Simulation summary

ligand-exchange TS, VCl4 + SiH3N(CH3)2 → V(N(CH3)2)Cl3 + SiH3Cl, in the gas phase, via the spin-doublet route / ωB97X-D3(BJ) / V-Cl distance (breaking bond) 2.43 Å / V-Cl Mayer bond order (breaking bond) 0.59 / Si-N distance (breaking bond) 1.99 Å / Si-N Mayer bond order (breaking bond) 0.61 / V-N distance (forming bond) 1.97 Å / V-N Mayer bond order (forming bond) 0.73
the reactant complex of the gas-phase protolysis VOCl3 + (CH3)3CNH2 → VO((CH3)3CNH)Cl2 + HCl, singlet / ωB97X-D3(BJ) / V-Cl distance (bond that the reaction breaks) 2.23 Å / V-Cl Mayer bond order (bond that the reaction breaks) 0.98 / H-N distance (bond that the reaction breaks) 1.02 Å / H-N Mayer bond order (bond that the reaction breaks) 0.94 / V-N distance (bond that the reaction forms) 2.19 Å / V-N Mayer bond order (bond that the reaction forms) 0.52